DFT results

compound; system; theory; remark; result
gas-phase ion-pair formation e⁻ + Ga(OMe)3 → Ga(OMe)2⁻ + OCH3⁺ (rearranged) + e⁻; -; B2GP-PLYP-D3(BJ)//ωB97X-D3(BJ); not checked against measurements; thermochemical onset at 0 K 8.79 eV
clean Pt(111); one impact of a neutral 14.3 eV Xe atom, incident at 45° from the normal, on a line that passes 1.31 Å from Pt at the top and 1.61 Å from Pt at the top, slab at 0 K, at the moment of the greatest force on the projectile; PBEsol on r2SCAN geometries; "not checked against measurements; one trajectory, not a mean"; E_pot relative to the resting slab plus the isolated projectile 4.79 eV
amorphous Si4O5N2; one HCl molecule, at one cell's lowest site, centred 2.76 Å from the nearest atom of the undisturbed glass, closest contact H to O 1.61 Å; r2SCAN on r2SCAN+rVV10 geometries; "not checked against measurements; a learned potential made the glass; for the intact gas, which may also react with the glass"; binding energy of the dissolved species in the host (free gas as zero, negative if bound) 0.04 eV
AlCl3* on Al/Co-terminated CoAl(110); -; rev-vdW-DF2; "this method missed its lab check; some starts fell apart, so it may be short-lived"; "Ead (negative = bound) -1.95 eV; formation energy relative to Al(s), HCl(g) and H2(g) -4.95 eV"
amorphous InGaZnO_x (In/Ga/Zn molar ratio 2/1/1); "Zn atom (bonded to 4 O; 2.69 Å from the defect) at interstitial H (charge -1; as a hydroxyl; nearest metals In at 2.5 Å, Zn at 2.5 Å, In at 2.6 Å, In at 2.6 Å and Zn at 2.7 Å)"; HSE06 on r2SCAN geometries; "such values missed their lab check; a learned potential made the glass; metals trap two of the electrons, and in HSE06 such forms are almost never as stable as charge +1"; C_Q(⁶⁷Zn) 34.4 MHz
H at the Σ3 (112)[1-10] symmetric tilt grain boundary in fcc Cu; most stable site, one solute atom per 0.63 nm²; r²SCAN; -; "minimum H-Cu distance from the solute 1.73 angstrom; net Bader charge of the H solute -0.27 e; volume of the Voronoi polyhedron around the H solute 6.9 Å^3"
the aqueous cleavage of the Hf-O bond of Hf(OH)3-OTi(OH)3 (a cluster model of doped or mixed HfO2) by HF2⁻; 3 further explicit waters, etchant at 1 mol/L, a path on which the metal first binds the new group; ωB97M-V/C-PCM//B3LYP-D4; "this method missed its lab check; another path, with a much lower barrier, may be taken instead; the metal has fewer neighbors than in many solids, so may react far more easily than its film; the metal may hold too few waters; ωB97M-V's barriers on metals are below measured ones; forms with a further bridge, which can be much lower, were left out"; "activation free energy at 25 °C (largest rise from the reactants or any earlier minimum) 83.3 kJ/mol; log10 of the pseudo-first-order Eyring rate constant per bond in s⁻¹ at 25 °C and 1 mol/L etchant -1.8"
surface reaction Co(PF3)2_ads → Co(PF3)_ads + PF3_ads on CoSi2(111), Si termination; -; rev-vdW-DF2; this method puts whole depositions too far uphill; surface reaction energy ΔE, each adsorbate in its own cell -0.72 eV